Computed values

When Mg4In14Sb17 [P3m1] is calculated with r2SCAN+rVV10, the mass per unit volume is 5.35 g/cm3, the energy above the convex hull of competing phases is 26 meV per atom, the atomisation energy per atom is 2.84 eV per atom and the N(EF) is 0.11 per eV per atom.
We ran r2SCAN+rVV10 on Rh4SiSe7 [R3] (no spin) and found that its mass per unit volume is 7.71 g/cm3, its atomisation energy per atom is 4.46 eV per atom and its N(EF) is 0.51 per eV per atom.